According to r2SCAN+rVV10, monoclinic TiU₂K₂Te₆ [C2/m] has a distance between the nearest titanium and tellurium atoms of 2.89 angstrom, a distance between the nearest uranium and tellurium atoms of 3.09 angstrom and a distance between the nearest potassium and tellurium atoms of 3.46 angstrom. According to r2SCAN+rVV10, monoclinic PuUK₂Se₄ [P2/m] has a distance between the nearest uranium and selenium atoms of 2.94 angstrom, a distance between the nearest plutonium and selenium atoms of 2.95 angstrom and a distance between the nearest potassium and selenium atoms of 3.29 angstrom. According to DFT (r2SCAN), tetragonal AmAcB₁₂ [P4/mmm] has a d_NN(B–B) of 1.66 angstrom, a distance between the nearest americium and boron atoms of 3.05 angstrom and a distance between the nearest actinium and boron atoms of 3.07 angstrom. At the DFT (r2SCAN) level, monoclinic Sn₂GaSr₈ [C2/m] shows a distance between the nearest strontium and gallium atoms of 3.36 angstrom and a distance between the nearest strontium and tin atoms of 3.36 angstrom. According to DFT (r2SCAN), orthorhombic PbTl₂Pt₃Ca₃ [Amm2] has a distance between the nearest platinum and lead atoms of 2.84 angstrom, a distance between the nearest platinum and thallium atoms of 2.87 angstrom and a distance between the nearest calcium and platinum atoms of 3.08 angstrom. According to DFT (r2SCAN), Ca4RhGa [C2/c] has a distance between the nearest calcium and rhodium atoms of 2.94 angstrom and a distance between the nearest calcium and gallium atoms of 3.18 angstrom. According to DFT (r2SCAN), rhombohedral NaSn₂As₃O₁₂ [R3̄c] has a distance between the nearest arsenic and oxygen atoms of 1.67 angstrom, a distance between the nearest tin and oxygen atoms of 2.02 angstrom and a distance between the nearest sodium and oxygen atoms of 2.44 angstrom. According to r2SCAN+rVV10, orthorhombic Sc₂SrTe₄ [Pnma] has a distance between the nearest scandium and tellurium atoms of 2.89 angstrom and a distance between the nearest strontium and tellurium atoms of 3.37 angstrom. At the r2SCAN+rVV10 level, C11H19NO6 [P21] shows a distance between the nearest hydrogen and nitrogen atoms of 1.01 angstrom, a distance between the nearest carbon and hydrogen atoms of 1.08 angstrom and a distance between the nearest carbon and oxygen atoms of 1.21 angstrom. According to DFT (r2SCAN), HoCuAl [P-62m] has a distance between the nearest copper and aluminum atoms of 2.57 angstrom and a distance between the nearest holmium and copper atoms of 2.89 angstrom. At the DFT (r2SCAN) level, rhombohedral AgPtPd₂ [R3m] shows a d_NN(Ag–Ag) of 2.78 angstrom, a d_NN(Pd–Pd) of 2.78 angstrom and a d_NN(Pt–Pt) of 2.78 angstrom. According to r2SCAN+rVV10, monoclinic La₂Ba₉S₁₂ [C2/m] has a distance between the nearest lanthanum and sulfur atoms of 2.95 angstrom and a distance between the nearest barium and sulfur atoms of 3.05 angstrom. According to DFT (r2SCAN), dhcp Gd [P63/mmc] has a d_NN(Gd–Gd) of 3.64 angstrom. According to DFT (r2SCAN), Ba5GeSi2 [I4/mcm] has a d_NN(Si–Si) of 2.44 angstrom, a distance between the nearest barium and silicon atoms of 3.44 angstrom and a distance between the nearest barium and germanium atoms of 3.61 angstrom. According to DFT (r2SCAN), tetragonal In₂Au₇MnSb₂ [I4/mmm] has a distance between the nearest gold and indium atoms of 2.68 angstrom, a distance between the nearest gold and antimony atoms of 2.74 angstrom and a distance between the nearest manganese and gold atoms of 2.84 angstrom. According to DFT (r2SCAN), HfCrGe [I4/mmm] has a distance between the nearest chromium and germanium atoms of 2.62 angstrom and a distance between the nearest hafnium and germanium atoms of 2.75 angstrom. According to r2SCAN+rVV10, hexagonal Bi₂CuY₆ [P6̄2m] has a distance between the nearest yttrium and copper atoms of 2.88 angstrom and a distance between the nearest yttrium and bismuth atoms of 3.26 angstrom. According to r2SCAN+U, K2UCl4F2 [P-1] has a distance between the nearest uranium and fluorine atoms of 2.09 angstrom, a distance between the nearest uranium and chlorine atoms of 2.68 angstrom and a distance between the nearest potassium and fluorine atoms of 2.76 angstrom. At the DFT (r2SCAN) level, monoclinic Rh₄NiCo [C2/m] shows a d_NN(Rh–Rh) of 2.58 angstrom, a distance between the nearest cobalt and rhodium atoms of 2.60 angstrom and a distance between the nearest nickel and rhodium atoms of 2.61 angstrom. According to r2SCAN+rVV10, rhombohedral ordered Ba₀.₅Sr₀.₅InCl₃ [R3] has a distance between the nearest indium and chlorine atoms of 2.87 angstrom, a distance between the nearest strontium and chlorine atoms of 2.89 angstrom and a distance between the nearest barium and chlorine atoms of 3.03 angstrom. According to DFT (r2SCAN), rhombohedral AgPd₃Sb₈ [R3̄] has a distance between the nearest palladium and antimony atoms of 2.69 angstrom and a distance between the nearest silver and antimony atoms of 2.81 angstrom. At the DFT (r2SCAN) level, monoclinic Sr₂N₂Cl [C2/c] shows a d_NN(N–N) of 1.32 angstrom, a distance between the nearest strontium and nitrogen atoms of 2.37 angstrom and a distance between the nearest strontium and chlorine atoms of 3.06 angstrom. According to DFT (r2SCAN), tetragonal AgCuYSi₂ [I4̄m2] has a d_NN(Si–Si) of 2.31 angstrom, a distance between the nearest silver and silicon atoms of 2.48 angstrom, a distance between the nearest copper and silicon atoms of 2.48 angstrom and a distance between the nearest yttrium and silicon atoms of 3.09 angstrom. According to DFT (r2SCAN), Hf4PtAl [I422] has a distance between the nearest platinum and aluminum atoms of 2.63 angstrom and a distance between the nearest hafnium and platinum atoms of 2.86 angstrom.